First-principles data

MnO15P5 in P21/m by r2SCAN+U+rVV10 shifted to the HSE06 gap → refractive index at 589 nm for light polarized along b 1.74, principal refractive index at 589 nm (axis inclined 32° to c) 1.83, refractive index for 589 nm light polarised at an angle of 19° to the a-axis 1.89
BiLuO3 in Pnma by r2SCAN shifted to the HSE06 gap → RI at 589 nm (along a) 2.33, refractive index at 589 nm for light polarized along b 2.36, refractive index for 589 nm light polarised parallel to the c-axis 2.40
Ca5N6Ti2 in C2/c by r2SCAN shifted to the HSE06 gap → principal refractive index at 589 nm (axis inclined 9° to c) 2.40, n(589 nm) nearly ⊥ bc 2.44, refractive index at 589 nm for light polarized along b 2.46
Ag2BeGeSe4 in I-4 by r2SCAN shifted to the HSE06 gap → n_⊥c (λ = 589 nm) 3.24, refractive index for 589 nm light polarised parallel to the c-axis 3.14
AgAuS2 in P21/c by r2SCAN shifted to the HSE06 gap → refractive index at 589 nm for light polarized along b 3.49, principal refractive index at 589 nm (axis inclined 50° to c) 3.65, refractive index for 589 nm light polarised at an angle of 31° to the a-axis 5.72
HfHgS2 in P3m1 by r2SCAN+rVV10 shifted to the HSE06 gap → n_⊥c (λ = 589 nm) 3.58, refractive index for 589 nm light polarised parallel to the c-axis 2.85
HgO2Zn in Pna21 by r2SCAN shifted to the HSE06 gap → RI at 589 nm (along a) 2.02, refractive index at 589 nm for light polarized along b 2.37, refractive index for 589 nm light polarised parallel to the c-axis 2.01
CrOBr in Pmmn by r2SCAN+U+rVV10 shifted to the HSE06 gap → RI at 589 nm (along a) 2.35, refractive index at 589 nm for light polarized along b 2.15, refractive index for 589 nm light polarised parallel to the c-axis 2.24
Ce2LiRb3Se6 in C2/m by r2SCAN+rVV10 shifted to the HSE06 gap → refractive index n for 589 nm light polarised normal to (001) 2.53, RI at 589 nm (along a) 3.20, refractive index at 589 nm for light polarized along b 3.21
In2Mg2Se5 in P-3m1 by r2SCAN+rVV10 shifted to the HSE06 gap → n_⊥c (λ = 589 nm) 2.63, refractive index for 589 nm light polarised parallel to the c-axis 3.03
Li2P2Rb2Se6 in C2/m by r2SCAN+rVV10 shifted to the HSE06 gap → RI at 589 nm (close to the ab-plane normal) 2.15, refractive index for 589 nm light polarised at an angle of 7° to the a-axis 2.29, refractive index at 589 nm for light polarized along b 2.40
C30H30O4 in P-1 by r2SCAN+rVV10 shifted to the HSE06 gap → principal refractive index at 589 nm (axis inclined 18° to c) 0.28, real part of the refractive index at 589 nm with the electric field 28° off the b axis 1.84, refractive index for 589 nm light polarised at an angle of 59° to the a-axis 1.99
CoGaSe3 in Pnma by r2SCAN shifted to the HSE06 gap → RI at 589 nm (along a) 3.71, refractive index at 589 nm for light polarized along b 4.32, refractive index for 589 nm light polarised parallel to the c-axis 3.98
Na3H2At in I4/mmm by r2SCAN shifted to the HSE06 gap → n_⊥c (λ = 589 nm) 1.93, refractive index for 589 nm light polarised parallel to the c-axis 1.94
lanthanum diselenide (LaSe2) in P21/c by r2SCAN+rVV10 shifted to the HSE06 gap → RI at 589 nm (along a) 3.10, refractive index for 589 nm light polarised parallel to the c-axis 4.28, refractive index at 589 nm for light polarized along b 4.71
C8H18N2O4 in P-1 by r2SCAN+rVV10 shifted to the HSE06 gap → real part of the refractive index at 589 nm with the electric field 14° off the b axis 1.53, refractive index for 589 nm light polarised at an angle of 47° to the a-axis 1.59, refractive index for 589 nm light polarised at an angle of 44° to the a-axis 1.65